| Formula | Case | Theory | Remark | Energy relative to the wurtzite phase [meV per formula unit] |
|---|---|---|---|---|
| layered hexagonal (held flat) GaN with Ca on 12.5% of the cation sites and Sn on 12.5% of the cation sites | stress-free, one quasi-random Ga36Ca6Sn6N48 cell | r2SCAN | not checked against measurements | 354.8 |
| layered hexagonal AlN co-doped with 8.33 cat% Li and 16.7 cat% Si, held flat | stress-free, one quasi-random Al36Si8Li4N48 cell | r2SCAN+rVV10 | not checked against measurements | 257.8 |
| AlN, layered hexagonal, buckling suppressed by constraint, Fe dopant on 8.33% of cation sites | stress-free, one quasi-random Al44Fe4N48 cell | r2SCAN | not checked against measurements | 218.2 |
| layered hexagonal GaN co-doped with 4.17 cat% Be and 4.17 cat% Si, held flat | stress-free, one quasi-random Ga44Be2Si2N48 cell | PBEsol | not checked against measurements | 459.5 |
| GaN in the NaCl (B1) structure containing 12.5% zinc and 4.17% tungsten on the metal sites | stress-free, one quasi-random Ga40Zn6W2N48 cell | PBEsol | the same calculation in r2SCAN+rVV10 missed its lab check | 708.1 |
| strontium and tin co-doped zinc blende GaN, 4.17 at.% Sr and 4.17 at.% Sn on the cation sublattice | stress-free, one quasi-random Ga44Sr2Sn2N48 cell | HSE06 on r2SCAN+rVV10 geometries | not checked against measurements | 36.4 |
| zinc blende GaN with Be on 16.7% of the cation sites and Ge on 16.7% of the cation sites | stress-free, one quasi-random Ga32Be8Ge8N48 cell | LDA | not checked against measurements | -14.2 |
| zinc blende BeO with Mg on 16.7% of the cation sites | stress-free, one quasi-random Be40Mg8O48 cell | r2SCAN | not checked against measurements | 33.2 |
| NaCl-type Zn<sub>0.67</sub>Mg<sub>0.33</sub>O with Al on 4.17% of cation sites, compensated by 2.08% cation-site vacancies | stress-free, one quasi-random Zn29Mg16Al2O48 cell | r2SCAN | the same calculation in r2SCAN+rVV10 missed its lab check | 36.5 |
| rock salt AlN with Ca on 6.25% of the cation sites and compensating vacancies on 2.08% of the N sites | stress-free, one quasi-random Al45Ca3N47 cell | LDA | the same calculation in r2SCAN+rVV10 missed its lab check | 180.1 |
| zinc blende GaN with Cr on 4.17% of the cation sites | stress-free, one quasi-random Ga46Cr2N48 cell | r2SCAN+rVV10 | not checked against measurements | 14.4 |
| lithium and titanium co-doped zinc blende AlN, 2.08 at.% Li and 4.17 at.% Ti on the cation sublattice | stress-free, one quasi-random Al45Ti2LiN48 cell | LDA | not checked against measurements | 55.8 |
| cubic (zinc blende) AlN with 4.17% cation substitution by Zn and 4.17% anion substitution by O | stress-free, one quasi-random Al46Zn2N46O2 cell | HSE06 on r2SCAN+rVV10 geometries | not checked against measurements | 48.4 |
| zinc blende GaN with Mg on 6.25% of the cation sites and W on 2.08% of the cation sites | stress-free, one quasi-random Ga44Mg3WN48 cell | HSE06 on r2SCAN+rVV10 geometries | not checked against measurements | 13.1 |
| magnesium and tin co-doped zinc blende GaN, 25 at.% Mg and 25 at.% Sn on the cation sublattice | stress-free, one quasi-random Ga24Mg12Sn12N48 cell | HSE06 on r2SCAN+rVV10 geometries | not checked against measurements | 23.5 |